Computed values

Crystal; Symmetry; Method; Result
Cr2Se2IBr; No. 25; r2SCAN+rVV10; "mean Bader basin volume (Cr) 10.7 Å³; mean Bader basin volume (Se) 27.0 Å³; mean Bader basin volume (I) 42.8 Å³; mean Bader basin volume (Br) 34.7 Å³"
Sc2Rh5AlB2; No. 127; DFT-r2SCAN; energy of formation -1.0 eV/atom